First-principles data

Formula & Space group & Theory & Remark & net magnetization [μB per atom] \\
\hline
zinc beryllium telluride ZnBeTe$_{2}$ & Pna2$_{1}$ & r2SCAN+rVV10 & - & 0.0 \\
SrNi$_{6}$Al$_{6}$TiO$_{18}$ & R$\bar{3}$ & r2SCAN+U & - & 0.0 \\
shcherbinaite (V$_{2}$O$_{5}$) & - & r2SCAN+U+rVV10 & - & 0.0 \\
Ho$_{3}$O$_{3}$(AsO$_{4}$) & C2/m & r2SCAN & 4f moments left out & 0.0 \\